Simulation summary

According to LAK, the point defect B_{C} (next to 4 Si) in trigonal GeSi2C2Sn (space group P3m1, No. 156) (site fraction 1/8) has an electronic density of states near the Fermi level (within about 0.4 eV) of 0.064 states/eV per atom. According to DFT-PBE, rhombohedral Ti5C2N3 (space group R-3m, No. 166) has an electronic density of states near the Fermi level (within about 0.4 eV) of 0.322 states/eV per atom. According to DFT-PBEsol, a neutral Na vacancy in NaFeAs (space group P4/nmm) (24-atom cell) has an electronic density of states near the Fermi level (within about 0.4 eV) of 0.649 states/eV per atom. At the DFT-PBEsol level, monoclinic Sr3La4 (space group Cm, No. 8) shows an electronic density of states near the Fermi level (within about 0.4 eV) of 1.554 states/eV per atom.